Computed values

HSE06 gives ReNi7 [P-6m2] a density of states within about 0.2 eV of the Fermi energy of 0.469 states/eV per atom.

mBEEF gives ZnRhSi<sub>2</sub> [#129] (+4.5% [010] uniaxial strain) a density of states within about 0.2 eV of the Fermi energy of 0.282 states/eV per atom.

BEEF-vdW gives DyRuNi [Imma] (-3.6% biaxial strain in the (100) plane) a density of states within about 0.2 eV of the Fermi energy of 1.856 states/eV per atom, a spin polarisation near the Fermi level of -58.84 % and a highest spin magnetic moment among all atomic sites of 4.627 μB.

mBEEF predicts that Nb<sub>6</sub>MoRu [#47] has a density of states within about 0.2 eV of the Fermi energy of 0.672 states/eV per atom.

HSE06 predicts that AlYCu<sub>2</sub> [#225] has a density of states within about 0.2 eV of the Fermi energy of 0.267 states/eV per atom and a mean magnitude of the group velocity on the Fermi surface of 8.150 10⁵ m/s.

PBEsol predicts that Ru<sub>2</sub>NiSi<sub>2</sub> [#107] (remark: doubtful: the average over energy may be far from the value at the Fermi level itself, and can even change the other way) has a density of states within about 0.2 eV of the Fermi energy of 0.799 states/eV per atom.

MS-PBEl gives Mn<sub>3</sub>As [#63] (remark: not the ground state) a density of states within about 0.2 eV of the Fermi energy of 0.733 states/eV per atom, a spin polarisation near the Fermi level of -28.69 % and a highest spin magnetic moment among all atomic sites of 3.952 μB.

r2SCAN+rVV10 gives NbCu<sub>7</sub> [#225] (in the CrCu<sub>7</sub> lattice) a density of states within about 0.2 eV of the Fermi energy of 0.918 states/eV per atom.

r²SCAN gives Sc4RhPt2Ga [R-3m] a density of states within about 0.2 eV of the Fermi energy of 0.497 states/eV per atom.

PBEsol gives SrMgPd<sub>2</sub>Cd [#119] a density of states within about 0.2 eV of the Fermi energy of 0.379 states/eV per atom.

SOGGA predicts that Lu<sub>4</sub>AuCu<sub>2</sub>Ga [#166] (in the Sc<sub>4</sub>AuCu<sub>2</sub>Ga lattice) has a density of states within about 0.2 eV of the Fermi energy of 0.598 states/eV per atom.

rev-vdW-DF2 predicts that Rh3NiAl6 [Amm2] (at 12 GPa) has a density of states within about 0.2 eV of the Fermi energy of 0.424 states/eV per atom.

r²SCAN gives ReF<sub>6</sub> [#148] (in the MnF<sub>6</sub> lattice) a density of states within about 0.2 eV of the Fermi energy of 0.734 states/eV per atom, a spin polarisation near the Fermi level of 100 % and a highest spin magnetic moment among all atomic sites of 0.554 μB.

r²SCAN predicts that LuIrAl [P-62m] has a density of states within about 0.2 eV of the Fermi energy of 0.560 states/eV per atom, a Voigt–Reuss–Hill shear modulus of 41.92 GPa, an isotropic Young's modulus in the Voigt–Reuss–Hill (VRH) scheme of 114.3 GPa, a C<sub>11</sub> of 184.2 GPa, a C<sub>12</sub> of 106.0 GPa and a C<sub>13</sub> of 122.5 GPa.

HSE06 gives LaYCo<sub>2</sub>CSi<sub>2</sub> [#8] a density of states within about 0.2 eV of the Fermi energy of 0.422 states/eV per atom.

r²SCAN predicts that LuCo [#166] has a density of states within about 0.2 eV of the Fermi energy of 0.909 states/eV per atom, a mean magnitude of the group velocity on the Fermi surface of 3.846 10⁵ m/s, a spin polarisation near the Fermi level of -40.15 %, a highest spin magnetic moment among all atomic sites of 1.430 μB and a total energy with respect to the Cmcm structure of 385.1 meV per atom.

PBEsol predicts that TiNi<sub>6</sub>P [#123] has a density of states within about 0.2 eV of the Fermi energy of 0.535 states/eV per atom.

PBEsol gives Ta [#229] (+0.5% (111) biaxial strain) a density of states within about 0.2 eV of the Fermi energy of 1.341 states/eV per atom, a mean magnitude of the group velocity on the Fermi surface of 6.008 10⁵ m/s, an energy relative to the unstrained structure of 0.957 meV per atom and an average in-plane stress (σ<sub>xx</sub> + σ<sub>yy</sub>)/2 (tensile > 0) of 1.511 GPa.

PBEsol predicts that Zr3Ga3Al2 [Pmmm] (+0.75% biaxial strain in the (100) plane) has a density of states within about 0.2 eV of the Fermi energy of 0.498 states/eV per atom, an energy relative to the unstrained structure of 1.067 meV per atom and an average in-plane stress (σ<sub>xx</sub> + σ<sub>yy</sub>)/2 (tensile > 0) of 1.210 GPa.

LDA gives Ti4SnSiC2 [P-6m2] a density of states within about 0.2 eV of the Fermi energy of 0.414 states/eV per atom.

TM gives KZrTe<sub>2</sub> [#160] a density of states within about 0.2 eV of the Fermi energy of 0.520 states/eV per atom and a mean magnitude of the group velocity on the Fermi surface of 4.256 10⁵ m/s.

r2SCAN-L gives Ta4Mo3 [I4/mmm] (-2% uniaxial strain along [100]) a density of states within about 0.2 eV of the Fermi energy of 0.837 states/eV per atom, an energy relative to the unstrained structure of 4.857 meV per atom and a tension-positive uniaxial stress of -5.026 GPa.

AM05 predicts that Mn<sub>2</sub>Rh<sub>3</sub>Bi [#164] has a density of states within about 0.2 eV of the Fermi energy of 0.634 states/eV per atom, a spin polarisation near the Fermi level of 5.35 % and a highest spin magnetic moment among all atomic sites of 3.677 μB.

PBEsol predicts that Fe<sub>2</sub>Pt<sub>2</sub>PdNi<sub>2</sub> [#12] (+0.5% [001] uniaxial strain) has a density of states within about 0.2 eV of the Fermi energy of 0.912 states/eV per atom, a spin polarisation near the Fermi level of -49.99 %, a highest spin magnetic moment among all atomic sites of 2.851 μB, an energy relative to the unstrained structure of 0.171 meV per atom and a tension-positive uniaxial stress of 0.939 GPa.